Computed values

We ran DFT (r2SCAN) on CrPd₃H (space group Pm3̄m, cubic) and found that its R at λ = 450 nm is 42 %, its R at λ = 550 nm is 42 %, its R at λ = 633 nm is 52 % and its R at λ = 650 nm is 54 %.

When Sc4Pt2Ga (space group R-3m) is calculated with DFT (r2SCAN), the R at λ = 450 nm is 36 %, the R at λ = 550 nm is 43 %, the R at λ = 633 nm is 49 % and the R at λ = 650 nm is 51 %.

We ran DFT (r2SCAN) on Pd₃Pt₄In (space group I4/mmm, tetragonal) and found that its R at λ = 450 nm is 64 %, its R at λ = 550 nm is 69 %, its R at λ = 633 nm is 72 % and its R at λ = 650 nm is 72 %.

When Y₄Te₇ (space group P4̄2m, tetragonal) is calculated with r²SCAN+rVV10, the R at λ = 450 nm is 38 %, the R at λ = 550 nm is 29 %, the R at λ = 633 nm is 26 % and the R at λ = 650 nm is 25 %.

We ran r²SCAN+rVV10 on In₂TeSe (space group I4₁/amd, tetragonal) and found that its R at λ = 450 nm is 50 %, its R at λ = 550 nm is 32 %, its R at λ = 633 nm is 17 % and its R at λ = 650 nm is 14 %.

We ran DFT (r2SCAN) on Ba₂Sn₃ (space group Cmce, orthorhombic) and found that its R at λ = 450 nm is 58 %, its R at λ = 550 nm is 52 %, its R at λ = 633 nm is 54 % and its R at λ = 650 nm is 55 %.

When Nb₆AlTe (space group Pm3̄, cubic) is calculated with DFT (r2SCAN), the R at λ = 450 nm is 57 %, the R at λ = 550 nm is 54 %, the R at λ = 633 nm is 57 % and the R at λ = 650 nm is 57 %.

When Sr4InBi (space group Pmmn) is calculated with DFT (r2SCAN), the R at λ = 450 nm is 41 %, the R at λ = 550 nm is 40 %, the R at λ = 633 nm is 46 % and the R at λ = 650 nm is 47 %.

We ran DFT (r2SCAN) on Sc₂HfPt₂ (space group P4/mbm, tetragonal) and found that its R at λ = 450 nm is 44 %, its R at λ = 550 nm is 57 %, its R at λ = 633 nm is 60 % and its R at λ = 650 nm is 62 %.

We ran DFT (r2SCAN) on PdPt₂Al₂ (space group P4/mbm, tetragonal) and found that its R at λ = 450 nm is 53 %, its R at λ = 550 nm is 54 %, its R at λ = 633 nm is 55 % and its R at λ = 650 nm is 55 %.

We ran DFT (r2SCAN) on TaW (space group Cm, monoclinic) and found that its R at λ = 450 nm is 51 %, its R at λ = 550 nm is 53 %, its R at λ = 633 nm is 55 % and its R at λ = 650 nm is 55 %.

We ran DFT (r2SCAN) on LaCu₂Sn₂ (space group C2/m, monoclinic) and found that its R at λ = 450 nm is 50 %, its R at λ = 550 nm is 53 %, its R at λ = 633 nm is 53 % and its R at λ = 650 nm is 52 %.

We ran DFT (r2SCAN) on ZrAsSe (space group P4/nmm) and found that its R at λ = 450 nm is 44 %, its R at λ = 550 nm is 40 %, its R at λ = 633 nm is 41 % and its R at λ = 650 nm is 41 %.

We ran DFT (r2SCAN) on Hf₃AsN (space group Cmcm, orthorhombic) and found that its R at λ = 450 nm is 48 %, its R at λ = 550 nm is 52 %, its R at λ = 633 nm is 55 % and its R at λ = 650 nm is 56 %.

We ran DFT (r2SCAN) on DyCdGa (space group P6̄2m, hexagonal) and found that its R at λ = 450 nm is 57 %, its R at λ = 550 nm is 54 %, its R at λ = 633 nm is 54 % and its R at λ = 650 nm is 54 %.

We ran DFT (r2SCAN) on BaAg2Al2 (space group P4/nmm) and found that its R at λ = 450 nm is 58 %, its R at λ = 550 nm is 64 %, its R at λ = 633 nm is 70 % and its R at λ = 650 nm is 71 %.

We ran DFT (r2SCAN) on CaY₄Au₅ (space group P4/mmm, tetragonal) and found that its R at λ = 450 nm is 28 %, its R at λ = 550 nm is 41 %, its R at λ = 633 nm is 58 % and its R at λ = 650 nm is 61 %.

When ScZr₂Ir₃ (space group P3̄m1, trigonal) is calculated with DFT (r2SCAN), the R at λ = 450 nm is 36 %, the R at λ = 550 nm is 34 %, the R at λ = 633 nm is 46 % and the R at λ = 650 nm is 49 %.

We ran DFT (r2SCAN) on NbSn₂ (space group Fddd, orthorhombic) and found that its R at λ = 450 nm is 49 %, its R at λ = 550 nm is 50 %, its R at λ = 633 nm is 50 % and its R at λ = 650 nm is 50 %.

When Mg2Ag3Zn3 (space group Pmmm) is calculated with DFT (r2SCAN), the R at λ = 450 nm is 72 %, the R at λ = 550 nm is 78 %, the R at λ = 633 nm is 79 % and the R at λ = 650 nm is 78 %.

When LaPtIn₄ (space group Cmcm, orthorhombic) is calculated with DFT (r2SCAN), the R at λ = 450 nm is 58 %, the R at λ = 550 nm is 60 %, the R at λ = 633 nm is 62 % and the R at λ = 650 nm is 63 %.

When BaMg₂Ag₃ (space group Cmcm, orthorhombic) is calculated with DFT (r2SCAN), the R at λ = 450 nm is 66 %, the R at λ = 550 nm is 68 %, the R at λ = 633 nm is 72 % and the R at λ = 650 nm is 73 %.

When Ti₄InBi (space group Cmmm, orthorhombic) is calculated with DFT (r2SCAN), the R at λ = 450 nm is 50 %, the R at λ = 550 nm is 51 %, the R at λ = 633 nm is 53 % and the R at λ = 650 nm is 53 %.

We ran DFT (r2SCAN) on WCo₂RuP₄ (space group P6̄m2, hexagonal) and found that its R at λ = 450 nm is 47 %, its R at λ = 550 nm is 49 %, its R at λ = 633 nm is 55 % and its R at λ = 650 nm is 57 %.